{"formula": "YLuO3", "sg": "P3m1, trigonal", "case": "yttrium-site hafnium (HfY), site fraction 1/6", "xc": "PBE", "theoretical widest band gap in the vicinity of the Fermi level [eV]": 4.067, "theoretical ε(lowest unoccupied) − ε(highest occupied) [eV]": 0.000}